harmonic transition-state theory on optB88-vdW//rev-vdW-DF2 run on elementary step cyclo[C(C(C)(CH₃))CHCHC(C)CHCH]* + O* -> cyclo[C(C(C)(CH₃))CHCC(C)CHCH]* + OH* on the Ru(10-11) surface (remark: the same calculation in rev-vdW-DF2 missed its lab check on barriers) finished: log10 k_fwd (s⁻¹ per site, unit coverages) at 200 °C = -3.3, log10 k_fwd (s⁻¹ per site, unit coverages) at 300 °C = -0.4, log10 k_fwd (s⁻¹ per site, unit coverages) at 400 °C = 1.6, log10 of the reverse rate constant in s⁻¹ at 300 °C, per site at unit coverages = 5.4
harmonic transition-state theory on rev-vdW-DF2 run on Mo(110) surface reaction C₆H₆* + O* → c-CCHCHCHCHCH* + OH* (remark: this method missed its lab check on barriers) finished: log10 k_fwd (s⁻¹ per site, unit coverages) at 200 °C = -2.1, log10 k_fwd (s⁻¹ per site, unit coverages) at 300 °C = 0.5, log10 k_fwd (s⁻¹ per site, unit coverages) at 400 °C = 2.4, log10 of the reverse rate constant in s⁻¹ at 300 °C, per site at unit coverages = 11.4